DFT results

## amorphous Ga-Zn mixed oxide with a molar Ga-to-Zn ratio of 1:1, Ga atom (bonded to 4 O; 3.13 Å from the defect) at an O vacancy holding two H (charge 0; as two H on metals; the missing O was bonded to 2 Ga and 1 Zn; nearest metals Ga at 1.7 Å, Ga at 2.0 Å, Zn at 2.4 Å, Zn at 3.0 Å and Zn at 3.3 Å)
LAK on r2SCAN geometries results
remark: such values missed their lab check; a learned potential made the glass
⁷¹Ga C_Q: -11.3 MHz

## Ga2O3 (amorphous), Ga atom (bonded to 4 O; 2.31 Å from the defect) at an O vacancy with one H 2.1 Å away (charge -1; as H on metal; the missing O was bonded to 3 Ga; the metals nearest to the vacant site are Ga at 1.4 Å, Ga at 1.6 Å, Ga at 2.2 Å, Ga at 3.2 Å and Ga at 3.6 Å)
LAK on r2SCAN geometries results
remark: such values missed their lab check; a learned potential made the glass; metals trap two of the electrons
⁷¹Ga C_Q: -17.5 MHz

## In-Ga-Zn oxide (amorphous, 3:2:1 metal atomic ratio), Ga atom (bonded to 5 O at 1.91 to 2.01 Å), defect-free, quenched sample 5
LAK on r2SCAN geometries results
remark: such values missed their lab check; a learned potential made the glass
⁷¹Ga C_Q: 18.4 MHz

## amorphous Ga-Zn mixed oxide with a molar Ga-to-Zn ratio of 1:2, Ga atom (bonded to 4 O at 1.85 to 1.88 Å), defect-free, quenched sample 7
r2SCAN with semicore states results
remark: such values missed their lab check; a learned potential made the glass
⁷¹Ga C_Q: 12.4 MHz

## amorphous Ga-Zn mixed oxide with a molar Ga-to-Zn ratio of 5:1, Ga atom (bonded to 4 O; to 5 O without the defect; 3.18 Å from the defect) at an O vacancy holding two H (charge +2; as one H on metal and a hydroxyl; the missing O was bonded to 3 Ga; nearest metals Ga at 1.6 Å, Ga at 2.6 Å, Ga at 3.0 Å, Ga at 3.3 Å and Ga at 3.3 Å)
r²SCAN results
remark: such values missed their lab check; a learned potential made the glass
⁷¹Ga C_Q: -19.1 MHz
quadrupolar asymmetry parameter ηQ: 0.67

## amorphous In-Ga-Zn oxide (In:Ga:Zn = 2:3:1), Ga atom (bonded to 4 O; 3.71 Å from the defect) at an O vacancy (charge 0; the missing O was bonded to 2 In and 1 Ga; nearest metals Ga at 1.5 Å, In at 2.4 Å, In at 2.5 Å, Zn at 2.9 Å and Ga at 2.9 Å)
LAK on r2SCAN geometries results
remark: such values missed their lab check; a learned potential made the glass
⁷¹Ga C_Q: 20.1 MHz

## amorphous Ga-Zn mixed oxide with a molar Ga-to-Zn ratio of 2:1, Ga atom (bonded to 4 O; 3.52 Å from the defect) at an O vacancy holding one H (charge +1; as H on metal; the missing O was bonded to 2 Ga and 2 Zn; nearest metals Ga at 2.2 Å, Zn at 2.4 Å, Ga at 2.4 Å, Zn at 2.6 Å and Ga at 3.5 Å)
LAK on r2SCAN geometries results
remark: such values missed their lab check; a learned potential made the glass; the sign means little, as η is near 1
⁷¹Ga C_Q: -9.8 MHz

## In-Ga-Zn oxide (amorphous, 1:4:1 metal atomic ratio), Ga atom (bonded to 5 O at 1.87 to 1.98 Å), defect-free, quenched sample 4
LAK on r2SCAN geometries results
remark: such values missed their lab check; a learned potential made the glass
⁷¹Ga C_Q: 9.4 MHz

## melt-quenched amorphous InGaZnO4 (quench rate 3 K/ps), Ga atom (bonded to 4 O; 3.93 Å from the defect) at an O vacancy holding two H (charge 0; as two H on metals; the missing O was bonded to 2 In and 2 Zn; nearest metals In at 2.0 Å, Zn at 2.0 Å, Zn at 2.2 Å, In at 2.7 Å and Ga at 3.3 Å)
LAK on r2SCAN geometries results
remark: such values missed their lab check; a learned potential made the glass
⁷¹Ga C_Q: -20.4 MHz

## amorphous Ga-Zn oxide (Ga:Zn = 1:5), Ga atom (with a share of the trapped electrons; neighbours O at 1.88, 1.88 and 1.95 Å; nearest metal Ga at 2.50 Å; 1.79 Å from the defect) at an O vacancy with one H 2.3 Å away (charge -1; as H on metal; the missing O was bonded to 2 Ga and 1 Zn; the metals nearest to the vacant site are Ga at 1.6 Å, Ga at 1.8 Å, Zn at 2.5 Å, Zn at 2.9 Å and Zn at 3.3 Å)
r²SCAN results
remark: such values missed their lab check; a learned potential made the glass; metals trap two of the electrons, and in HSE06 such forms are almost never as stable as charge +1
⁷¹Ga C_Q: -17.1 MHz
quadrupolar asymmetry parameter ηQ: 0.33

## amorphous In-Ga-Zn oxide (In:Ga:Zn = 1:2:1), Ga atom (bonded to 5 O; 3.39 Å from the defect) at an O vacancy with one H 3.5 Å away (charge -1; as H on metal; the missing O was bonded to 1 In and 2 Ga; the metals nearest to the vacant site are In at 1.5 Å, Ga at 1.7 Å, In at 2.6 Å, Ga at 2.9 Å and Ga at 3.2 Å)
LAK on r2SCAN geometries results
remark: such values missed their lab check; a learned potential made the glass; metals trap two of the electrons, and in HSE06 such forms are almost never as stable as charge +1
⁷¹Ga C_Q: 16.5 MHz

## In-Ga-Zn oxide (amorphous, 1:3:6 metal atomic ratio), Ga atom (with a share of the trapped electrons; neighbours O at 1.86, 1.90 and 1.98 Å; nearest metal Ga at 2.43 Å; 1.47 Å from the defect) at an O vacancy (charge 0; the missing O was bonded to 2 Ga and 1 Zn; nearest metals Ga at 1.5 Å, Ga at 1.6 Å, Zn at 2.4 Å, Ga at 3.3 Å and Zn at 3.5 Å)
LAK on r2SCAN geometries results
remark: such values missed their lab check; a learned potential made the glass
⁷¹Ga C_Q: -22.5 MHz
quadrupolar asymmetry parameter ηQ: 0.72

## amorphous In-Ga mixed oxide with a molar In-to-Ga ratio of 2:1, Ga atom (bonded to 5 O; 3.89 Å from the defect) at an O vacancy holding one H (charge -1; as H on metal; the missing O was bonded to 4 In; nearest metals In at 2.1 Å, In at 2.2 Å, In at 2.3 Å, In at 2.4 Å and Ga at 2.7 Å)
HSE06 on r2SCAN geometries results
remark: such values missed their lab check; a learned potential made the glass; it may ionize in a larger cell; metals trap two of the electrons, and in HSE06 such forms are almost never as stable as charge +1
⁷¹Ga C_Q: -11.2 MHz

## In-Ga-Zn oxide (amorphous, 3:1:1 metal atomic ratio), Ga atom (bonded to 4 O at 1.81 to 1.90 Å) (the lower in coupling of 2 such), defect-free, quenched sample 6
LAK on r2SCAN geometries results
remark: such values missed their lab check; a learned potential made the glass
⁷¹Ga C_Q: -21.8 MHz

## amorphous In-Ga mixed oxide with a molar In-to-Ga ratio of 3:1, Ga atom (bonded to 5 O; 3.33 Å from the defect) at an O vacancy holding one H (charge +1; as H on metal; the missing O was bonded to 3 In; nearest metals In at 2.2 Å, In at 2.5 Å, In at 2.6 Å, In at 2.8 Å and Ga at 3.0 Å)
LAK on r2SCAN geometries results
remark: such values missed their lab check; a learned potential made the glass
⁷¹Ga C_Q: 22.4 MHz

## amorphous In-Ga mixed oxide with a molar In-to-Ga ratio of 1:5, Ga atom (bonded to 4 O; 3.34 Å from the defect) at interstitial H (charge -1; as a hydroxyl; nearest metals Ga at 2.3 Å, Ga at 2.5 Å, Ga at 2.6 Å, Ga at 2.7 Å and Ga at 2.7 Å)
r²SCAN results
remark: such values missed their lab check; a learned potential made the glass; metals trap two of the electrons, and in HSE06 such forms are almost never as stable as charge +1; includes a lasting rearrangement of the glass
⁷¹Ga C_Q: 16.9 MHz
quadrupolar asymmetry parameter ηQ: 0.66